Calculations on the aqueous Si(SiH$_{3}$)$_{3}$–F + H$_{3}$O⁺ acid hydrolysis reaction (Si–F cleavage, cluster model of Si following a halogen etch) (3 further explicit waters, etchant at 1 mol/L, direct path with no adduct) with PBE0-D3(BJ)/SMD//B3LYP-D4 (remark: this method missed its lab check; no saddle was found, so a constrained structure stands in for it; a structure keeps a stray imaginary mode; probably too high, as the hydronium must stay beside the bond) yield a Gibbs energy of the transition state relative to the separated reactants (Si-O forms, Si-F breaks and 2 H transfers, 25 °C) of 89.3 kJ/mol.
Calculations on the aqueous cleavage of the Ta-O bond of TaO(OH)2-OTaO(OH)2 (a cluster model of Ta2O5) by acid hydrolysis with H3O⁺ (1 further explicit water, etchant at 1 mol/L, hydrolysis) with ωB97M-V/SMD//B3LYP-D4 (remark: this method missed its lab check; in ωB97M-V/SMD it lies below a neighboring minimum, so is no barrier from that side; includes the metal's uptake of water; the metal may hold too few waters; with so few waters the separated reactants lie too high, so the etchant seems too reactive; forms with a further bridge, which can be much lower, were left out) yield a Gibbs energy of the transition state relative to the separated reactants (Ta-O breaks, 25 °C) of -4.4 kJ/mol.